Simulation summary

Task: estimate the PBEsol+SOC result for PtNi3O6 (R3).
Answer: largest atomic spin magnetic moment 1.292 Bohr magnetons and maximum on-site orbital magnetic moment (absolute value) 0.082 Bohr magnetons

Task: estimate the N12 result for Ca2ZnCd3Ga2Al2 (C2, no. 5) (+0.75% shear strain between [001] and [010]).
Answer: calculated E_gap 0.0 eV

Q: What does HSE06+D3 give for Sr2TeI2 (P-3m1, no. 164) (+2% biaxial strain in the (0001) plane)?
A: The unit-cell parameter a is 4.852 Å, the unit cell dimension c is 10.79 Å, the crystal density is 4.202 g/cm3, the average nearest-neighbor distance is 3.311 Å, the shortest Sr–neighbor distance in the first coordination shell is 3.294 Å and the maximum first-shell Sr–neighbour separation r_max is 3.380 Å.

Task: estimate the HSE06 result for Cd3SeC3 (P-6m2, no. 187).
Answer: heat of formation 0.8 eV/atom